Calculated properties

MS-PBEl predicts that Rh substituting for Ir in L12 TaIr3 (Pm-3m) (1 in 24) has a density of states within about 0.4 eV of the Fermi level of 0.397 states/eV per atom.
GGA-PBEsol gives the neutral yttrium self-interstitial (Yᵢ) in RbYTl₂Cl₆ (rubidium yttrium thallium chloride) (#146) (30-atom cell) a net spin moment of the cell of 1 μB and a largest spin moment on one atom of 0.178 μB.
HISS+SOC gives the (110) surface of Sr2OTe (Cmcm) (4.1 Å film) a calculated band gap of 2.72 eV.
MS2 predicts that Cd3HgSeS3 (Amm2) has a hole mass (harmonic mean over directions) of 0.206 m_e and an energy of mixing from Cd3HgS4 and Cd3HgSe4 in the Amm2 structure of -1.045 meV/atom.